DFT results

formula  case  method  remark  IR band intensity per simulation cell (electric field along the surface normal) [km/mol]
hydroxylated α-cristobalite SiO2(101) (single silanols, 4.9 OH/nm²)  band of the C-C stretch of CH bonded to two C and Hf (the higher in wavenumber of 2 such; 4 modes per cell) at the reacting site after the step O-H* + HfCp2Me2 → O-Hf(C5H5)2Me* + CH4, A_cell = 1.6 nm²  PBEsol  not checked against measurements; the product may have lower forms  1.6
otherwise H-covered Si(110)  band of the antisymmetric stretch of H bonded to B and Ge (one mode per cell) at the reacting site after the step B2H6(g) → BH3* + BH3(g) (at two bonded surface atoms (bare Ge and bare Ge)), 1.3 nm² cell  r²SCAN+rVV10  not checked against measurements; the product may have lower forms  22